compound, symmetry, case, functional, remark, result, measured
diamond (C), -, biaxially strained by +1% in the (111) plane, r2SCAN+D3(BJ), -, lowest optical phonon at the zone centre (negative if imaginary) 1297 cm⁻¹, -
PbCl2-type YbH2, -, +1% [100] uniaxial strain, DFT-PBEsol, -, lowest optical phonon at the zone centre (negative if imaginary) 72.03 cm⁻¹; mean electronic relative permittivity 4.779, -
orthorhombic SnSiO4, "Cmmm, #65", with the lattice vectors of GeSiO4, DFT-PBE, -, lowest optical phonon at the zone centre (negative if imaginary) -107.9 cm⁻¹; mean electronic relative permittivity 3.670; long-wavelength refractive index (mean over directions) 1.916, -
trigonal Ga6As2PSb3, "P31m, #157", -, DFT-PBE, -, lowest optical phonon at the zone centre (negative if imaginary) 47.16 cm⁻¹, -
cubic CoAl3, "Pm-3m, #221", -3% [111] uniaxial strain, DFT-PBE, -, lowest optical phonon at the zone centre (negative if imaginary) 123.7 cm⁻¹, -
Bi2Te3, -, "2D sheet, +2.25% in-plane biaxial strain", DFT (LDA), -, lowest optical phonon at the zone centre (negative if imaginary) 40.22 cm⁻¹, -
cubic Cu3In, "Pm-3m, #221", with the lattice vectors of Ag3In, MACE-MPA-0 (machine-learned potential), -, lowest optical phonon at the zone centre (negative if imaginary) -53.52 cm⁻¹, -
trigonal Si5C3Ge2, "P3m1, #156", -, SevenNet-l3i5 (machine-learned potential), -, lowest optical phonon at the zone centre (negative if imaginary) 35.80 cm⁻¹, -
tetragonal PbTiO3, P4mm, +2.4% biaxial strain in the (001) plane, DFT-PBEsol, doubtful, lowest optical phonon at the zone centre (negative if imaginary) -49.25 cm⁻¹, -
rhombohedral Ge9Si, "R3m, #160", -, DFT-PBE, -, lowest optical phonon at the zone centre (negative if imaginary) 44.92 cm⁻¹, -
RuNiAl2, P4/mmm, +3% shear strain between [100] and [001], DFT-PBEsol, -, lowest optical phonon at the zone centre (negative if imaginary) 165.1 cm⁻¹, -
wurtzite InP, P63mc, +2% biaxial strain in the (0001) plane, DFT-PBEsol, -, lowest optical phonon at the zone centre (negative if imaginary) 51.18 cm⁻¹, -
thortveitite-type In2Ge2O7, -, -, DFT-PBEsol, -, lowest optical phonon at the zone centre (negative if imaginary) -54.97 cm⁻¹; mean electronic relative permittivity 3.940; long-wavelength refractive index (mean over directions) 1.985, -
YAlN2, P3m1, -, SevenNet-0 (machine-learned potential), -, lowest optical phonon at the zone centre (negative if imaginary) 152.6 cm⁻¹, -
La5ScO9, R3, -, MACE-MPA-0 (machine-learned potential), -, lowest optical phonon at the zone centre (negative if imaginary) 78.39 cm⁻¹, -
GaAl2AsSb2, P3m1, "-2.25% biaxial strain in the (0001) plane, other dimensions held", DFT (LDA), -, lowest optical phonon at the zone centre (negative if imaginary) 43.20 cm⁻¹, -
triclinic AgGeF6, "P-1, #2", -, DFT (LDA), doubtful, lowest optical phonon at the zone centre (negative if imaginary) 117.5 cm⁻¹, -
trigonal CaGaSiH, "P3m1, #156", with the lattice vectors of CaGaGeH, DFT-PBE, -, lowest optical phonon at the zone centre (negative if imaginary) 134.7 cm⁻¹, -
rhombohedral PbSiBiSb, "R3m, #160", -, DFT (LDA), -, lowest optical phonon at the zone centre (negative if imaginary) 22.69 cm⁻¹, -
hcp K, -, -, DFT-PBE, -, lowest optical phonon at the zone centre (negative if imaginary) 29.42 cm⁻¹, -
spinel MgGa2O4, "Fd-3m, #227", at 1.5 gigapascals, DFT-PBEsol, -, lowest optical phonon at the zone centre (negative if imaginary) 132.6 cm⁻¹; mean electronic relative permittivity 3.663; long-wavelength refractive index (mean over directions) 1.914; birefringence (extraordinary less ordinary index) 0.000, "MgGa2O4 (spinel, Fd-3m) at ambient pressure: refractive index 2 (single crystal, at 300 nm, ellipsometry)"
Mg3ZnO4, Pm-3m, -, rigid-ion Morse (force field), -, lowest optical phonon at the zone centre (negative if imaginary) 187.0 cm⁻¹, -
trigonal SnGe4Si, "P3m1, #156", biaxially strained by -2.25% in the (11-20) plane, MACE-MPA-0 (machine-learned potential), -, lowest optical phonon at the zone centre (negative if imaginary) 51.08 cm⁻¹, -
rhombohedral AsI3, "R-3, #148", at 1 gigapascals, SevenNet-0+D3(BJ) (machine-learned potential), -, lowest optical phonon at the zone centre (negative if imaginary) 38.35 cm⁻¹, -
FeNi4S8, R-3m, -, PET-OMat-S (machine-learned potential), -, lowest optical phonon at the zone centre (negative if imaginary) 69.37 cm⁻¹, -
rhombohedral IrCo3Si4, "R3, #146", -, MACE-MPA-0 (machine-learned potential), -, lowest optical phonon at the zone centre (negative if imaginary) 122.7 cm⁻¹, -
hexagonal close-packed Al, -, -, EAM (force field), -, lowest optical phonon at the zone centre (negative if imaginary) 101.9 cm⁻¹, -
trigonal GaAlBi2, "P3m1, #156", -0.8% [0001] uniaxial strain, DFT-PBEsol, -, lowest optical phonon at the zone centre (negative if imaginary) 24.19 cm⁻¹, -
monoclinic HgZnS2, "Cm, #8", -, Stillinger-Weber (force field), -, lowest optical phonon at the zone centre (negative if imaginary) 50.02 cm⁻¹, -
willemite-II Si3N4, I-43d, -, DFT (LDA), -, lowest optical phonon at the zone centre (negative if imaginary) 277.0 cm⁻¹, -
NbSe2, -, "sheet, -0.75% biaxial strain in its plane", DFT (LDA), -, lowest optical phonon at the zone centre (negative if imaginary) 129.4 cm⁻¹, -
hexagonal Ag3Cl2Br, "P-6m2, #187", -, DFT-PBE, -, lowest optical phonon at the zone centre (negative if imaginary) -38.54 cm⁻¹, -